First-principles data

Calculations on negative charge carriers (e⁻) in rhombohedral ZrCl [#166] with HSE06 + SOC yield a highest power factor over relaxation time (300 K) of 11 ×10¹⁰ W/(m K² s), a highest power factor over relaxation time (600 K) of 26 ×10¹⁰ W/(m K² s) and a highest power factor over relaxation time (900 K) of 33 ×10¹⁰ W/(m K² s).
With HSE06 + SOC, we obtain for negative charge carriers (e⁻) in rhombohedral InGaO2 [#166] a highest power factor over relaxation time (300 K) of 17 ×10¹⁰ W/(m K² s), a highest power factor over relaxation time (600 K) of 57 ×10¹⁰ W/(m K² s) and a highest power factor over relaxation time (900 K) of 120 ×10¹⁰ W/(m K² s).
With r2SCAN + SOC, we obtain for holes in SrSn4Te5 [Immm] (remark: The undoped crystal's own electrons and holes change the coefficient by 10 μV/K or more up to 10¹⁸ per cm³ at 600 K and up to 10¹⁹ at 900 K, and the second set's often at heavier doping and lower temperature too. Those values hang on the gap, and on giving electrons and holes the same relaxation time. r2SCAN usually makes a gap too narrow. HSE06 gives these bands a gap of 0.48 eV) a highest power factor over relaxation time (300 K) of 14 ×10¹⁰ W/(m K² s), a highest power factor over relaxation time (600 K) of 39 ×10¹⁰ W/(m K² s) and a highest power factor over relaxation time (900 K) of 63 ×10¹⁰ W/(m K² s).
Calculations on negative charge carriers (e⁻) in rhombohedral InTe [#166] with r2SCAN + SOC (remark: The undoped crystal's own electrons and holes change the coefficient by 10 μV/K or more up to 10¹⁸ per cm³ at 600 K and up to 10¹⁹ at 900 K, and the second set's often at heavier doping and lower temperature too. Those values hang on the gap, and on giving electrons and holes the same relaxation time. r2SCAN usually makes a gap too narrow. HSE06 gives these bands a gap of 0.84 eV) yield a highest power factor over relaxation time (300 K) of 7.6 ×10¹⁰ W/(m K² s), a highest power factor over relaxation time (600 K) of 22 ×10¹⁰ W/(m K² s) and a highest power factor over relaxation time (900 K) of 39 ×10¹⁰ W/(m K² s).
Calculations on negative charge carriers (e⁻) in tetragonal Sr3Al2O6 [#139] with HSE06 + SOC yield a highest power factor over relaxation time (300 K) of 5.2 ×10¹⁰ W/(m K² s), a highest power factor over relaxation time (600 K) of 15 ×10¹⁰ W/(m K² s) and a highest power factor over relaxation time (900 K) of 27 ×10¹⁰ W/(m K² s).
With HSE06 + SOC, we obtain for negative charge carriers (e⁻) in β-SnSe [#63] a highest power factor over relaxation time (with a coefficient of at least 100 microvolt per K, 300 K) of 5.8 ×10¹⁰ W/(m K² s), a highest power factor over relaxation time (with a coefficient of at least 100 microvolt per K, 600 K) of 23 ×10¹⁰ W/(m K² s) and a highest power factor over relaxation time (with a coefficient of at least 100 microvolt per K, 900 K) of 89 ×10¹⁰ W/(m K² s).
With r2SCAN + SOC, we obtain for electrons in BaAgGaF6 [P312] a highest power factor over relaxation time (300 K) of 3.2 ×10¹⁰ W/(m K² s), a highest power factor over relaxation time (600 K) of 8.8 ×10¹⁰ W/(m K² s) and a highest power factor over relaxation time (900 K) of 16 ×10¹⁰ W/(m K² s).
Calculations on negative charge carriers (e⁻) in cubic ZnRh2Se4 [#227] with r2SCAN + SOC (remark: The undoped crystal's own electrons and holes change the coefficient by 10 μV/K or more up to 10¹⁸ per cm³ at 600 K and up to 10¹⁹ at 900 K, and the second set's often at heavier doping and lower temperature too. Those values hang on the gap, and on giving electrons and holes the same relaxation time. r2SCAN usually makes a gap too narrow. HSE06 gives these bands a gap of 1.17 eV) yield a highest power factor over relaxation time (300 K) of 12 ×10¹⁰ W/(m K² s), a highest power factor over relaxation time (600 K) of 45 ×10¹⁰ W/(m K² s) and a highest power factor over relaxation time (900 K) of 81 ×10¹⁰ W/(m K² s).
Calculations on electrons in Cu2CdGeTe3S [Cm] with HSE06 + SOC yield a highest power factor over relaxation time (300 K) of 2.9 ×10¹⁰ W/(m K² s), a highest power factor over relaxation time (600 K) of 10 ×10¹⁰ W/(m K² s) and a highest power factor over relaxation time (900 K) of 19 ×10¹⁰ W/(m K² s).
Calculations on holes in KPb2Br5 [I4/mcm] with HSE06 + SOC yield a highest power factor over relaxation time (300 K) of 18 ×10¹⁰ W/(m K² s), a highest power factor over relaxation time (600 K) of 29 ×10¹⁰ W/(m K² s) and a highest power factor over relaxation time (900 K) of 32 ×10¹⁰ W/(m K² s).
Calculations on negative charge carriers (e⁻) in orthorhombic CaSn2Se3 [#71] with r2SCAN + SOC (remark: The undoped crystal's own electrons and holes change the coefficient by 10 μV/K or more up to 10¹⁸ per cm³ at 600 K and up to 10¹⁹ at 900 K, and the second set's often at heavier doping and lower temperature too. Those values hang on the gap, and on giving electrons and holes the same relaxation time. r2SCAN usually makes a gap too narrow. HSE06 gives these bands a gap of 0.72 eV) yield a highest power factor over relaxation time (300 K) of 14 ×10¹⁰ W/(m K² s), a highest power factor over relaxation time (600 K) of 40 ×10¹⁰ W/(m K² s) and a highest power factor over relaxation time (900 K) of 68 ×10¹⁰ W/(m K² s).
Calculations on negative charge carriers (e⁻) in stronadelphite (Sr5(PO4)3F) with HSE06 + SOC yield a highest power factor over relaxation time (300 K) of 2.9 ×10¹⁰ W/(m K² s), a highest power factor over relaxation time (600 K) of 7.8 ×10¹⁰ W/(m K² s) and a highest power factor over relaxation time (900 K) of 14 ×10¹⁰ W/(m K² s).
Calculations on holes in monoclinic BaSe2O5 [#14] with HSE06 + SOC (remark: The holes are so heavy that they may hop rather than move in bands, which the calculation assumes) yield a highest power factor over relaxation time (300 K) of 10 ×10¹⁰ W/(m K² s), a highest power factor over relaxation time (600 K) of 18 ×10¹⁰ W/(m K² s) and a highest power factor over relaxation time (900 K) of 23 ×10¹⁰ W/(m K² s).
Calculations on holes in orthorhombic SbSBr [#62] with HSE06 + SOC yield a highest power factor over relaxation time (with a coefficient of at least 100 microvolt per K, 300 K) of 8.6 ×10¹⁰ W/(m K² s).
With r2SCAN + SOC, we obtain for electrons in LaY3O6 [Ia-3] a highest power factor over relaxation time (with a coefficient of at least 100 microvolt per K, 300 K) of 5.1 ×10¹⁰ W/(m K² s).
Calculations on holes in monoclinic Ba2Nb2O7 [#12] with HSE06 + SOC yield a highest power factor over relaxation time (300 K) of 9.8 ×10¹⁰ W/(m K² s), a highest power factor over relaxation time (600 K) of 13 ×10¹⁰ W/(m K² s) and a highest power factor over relaxation time (900 K) of 14 ×10¹⁰ W/(m K² s).
With HSE06 + SOC, we obtain for holes in monoclinic Au2SeS [#8] a highest power factor over relaxation time (300 K) of 9.4 ×10¹⁰ W/(m K² s), a highest power factor over relaxation time (600 K) of 27 ×10¹⁰ W/(m K² s) and a highest power factor over relaxation time (900 K) of 48 ×10¹⁰ W/(m K² s).
With HSE06 + SOC, we obtain for holes in zincblende HgSe a highest power factor over relaxation time (300 K) of 6.5 ×10¹⁰ W/(m K² s), a highest power factor over relaxation time (600 K) of 24 ×10¹⁰ W/(m K² s) and a highest power factor over relaxation time (900 K) of 49 ×10¹⁰ W/(m K² s).
With HSE06 + SOC, we obtain for negative charge carriers (e⁻) in rhombohedral Sn3GeTe4 [#160] a highest power factor over relaxation time (with a coefficient of at least 100 microvolt per K, 300 K) of 3.1 ×10¹⁰ W/(m K² s) and a highest power factor over relaxation time (with a coefficient of at least 100 microvolt per K, 600 K) of 29 ×10¹⁰ W/(m K² s).
With HSE06 + SOC, we obtain for negative charge carriers (e⁻) in rhombohedral Ag2ZrTeO6 [#148] a highest power factor over relaxation time (with a coefficient of at least 100 microvolt per K, 300 K) of 7.8 ×10¹⁰ W/(m K² s).
With r2SCAN + SOC, we obtain for electrons in YBi(AsO4)2 [I-4m2] a highest power factor over relaxation time (300 K) of 8.0 ×10¹⁰ W/(m K² s), a highest power factor over relaxation time (600 K) of 19 ×10¹⁰ W/(m K² s) and a highest power factor over relaxation time (900 K) of 31 ×10¹⁰ W/(m K² s).
With HSE06 + SOC, we obtain for holes in hexagonal KAs4O6(N3) [#191] a highest power factor over relaxation time (300 K) of 15 ×10¹⁰ W/(m K² s), a highest power factor over relaxation time (600 K) of 21 ×10¹⁰ W/(m K² s) and a highest power factor over relaxation time (900 K) of 22 ×10¹⁰ W/(m K² s).
With r2SCAN + SOC, we obtain for negative charge carriers (e⁻) in orthorhombic La2Bi2Ti3O12 [#42] a highest power factor over relaxation time (300 K) of 3.6 ×10¹⁰ W/(m K² s), a highest power factor over relaxation time (600 K) of 12 ×10¹⁰ W/(m K² s) and a highest power factor over relaxation time (900 K) of 21 ×10¹⁰ W/(m K² s).
Calculations on holes in beta-BaZn2As2 [#139] with r2SCAN + SOC (remark: The undoped crystal's own electrons and holes change the coefficient by 10 μV/K or more up to 10¹⁹ per cm³ at 300 K, up to 10²⁰ at 600 K and up to 10²⁰ at 900 K, and the second set's often at heavier doping and lower temperature too. Those values, of which some even have their sign reversed, hang on the overlap, and on giving electrons and holes the same relaxation time. r2SCAN can close a real gap. HSE06 gives these bands a gap of 0.27 eV) yield a highest power factor over relaxation time (with a coefficient of at least 100 microvolt per K, 300 K) of 2.2 ×10¹⁰ W/(m K² s) and a highest power factor over relaxation time (with a coefficient of at least 100 microvolt per K, 600 K) of 10 ×10¹⁰ W/(m K² s).